- LuMoN3 [C2/c]: HSE06 calculated E_g (direct) 2.90 eV, calculated SOC-corrected band gap 2.71 eV
- VMgO2 [I41/amd, tetragonal]: r2SCAN+U calculated E_g (direct) 2.97 eV
- WTeSe [P63mc, hexagonal]: HSE06 calculated E_g (direct) 1.71 eV
- ZrThO4 [P2/c, monoclinic]: HSE06 calculated E_g (direct) 6.11 eV
- CuRb17C18O18N18 [C2, monoclinic]: HSE06 calculated E_g (direct) 4.92 eV, calculated SOC-corrected band gap 4.88 eV
- CaB2C2 [I4/mcm, tetragonal]: HSE06 calculated E_g (direct) 1.65 eV, density ρ 2.70 g/cm³, signed distance to the hull of all other phases (positive above) -61 meV per atom
- YAlB2O6 [C2/c]: HSE06 calculated E_g (direct) 7.83 eV
- BeY3BS7 [P63, hexagonal]: r²SCAN calculated E_g (direct) 2.05 eV